SrVI$_{4}$ [#10] was studied in PET-OMat-S+D3(BJ) (machine-learned potential), where its shear modulus (Hill average) equals 8.85 GPa, its Young's modulus (Hill average) equals 22.37 GPa and its Poisson's ratio (Hill average) equals 0.264.